Crystal; System; Theory; Remark; Vertical level above valence band of Si0.25Ge0.75 (charge -3 to -4) [eV]; Relaxation energy after the vertical transition (charge -3 to -4) [eV]; Vertical level above valence band of Si0.25Ge0.75 (charge -4 to -3) [eV]; Relaxation energy after the vertical transition (charge -4 to -3) [eV]; Mass-weighted displacement ΔQ between the charge states (-3/-4) [amu^½ Å]
Ge vacancy near the SiO₂/relaxed Si₀.₂₅Ge₀.₇₅(001) interface; depth in Si₀.₂₅Ge₀.₇₅ = 9.0 Å relative to interface 2, first-shell neighbours 3×Ge, 1×Si; HSE06; "one site in one model; one charge is only metastable; not converged with the cell's size; this method missed its lab check"; 1.36; 0.17; 1.10; 0.10; 2.5